Computed values

r²SCAN + transition-state theory with a kT/h prefactor gives a Si dangling bond (backed by two Si and one Ge, a centre of the Pb family) near the interface of SiO₂ on fully strained Si₀.₇₅Ge₀.₂₅(001) (a∥ = a_Si) (0.9 Å into the Si0.75Ge0.25 from interface 1, total charge 0, reaction: Si-F + H2O → Si-OH + HF) (remark: one path at one site in one model; the reactants have a lower arrangement; not checked against measurements) a common logarithm of the forward rate coefficient in s⁻¹, with zero-point correction, at 125 °C of 2.8 and a common logarithm of the forward rate coefficient in s⁻¹, with zero-point correction, at 400 °C of 7.2.